Calculated properties

compound, system, functional, remark, reaction energy for desorption [eV]
otherwise adsorbate-free GaAs(110) surface, "reaction In(CH3)2* → InCH3* + CH3(g) (desorption of a radical) at a surface As atom, A = 1.35 nm² per surface cell", RPBE//r2SCAN+rVV10, not checked against measurements, 1.54
otherwise H-covered InN(0001)-2×2 with N adatoms, "reaction Cl* → Cl(g) (desorption of a radical) at a surface In atom, 1.30 nm² cell", HSE06-D3(BJ)//r2SCAN+rVV10, not checked against measurements, 4.10
otherwise H-passivated C(110) diamond surface, "reaction NH2* → NH2(g) (desorption of a radical) at a surface C atom, adjacent C-H group, surface supercell of 1.07 nm²", RPBE//r2SCAN+rVV10, not checked against measurements, 2.47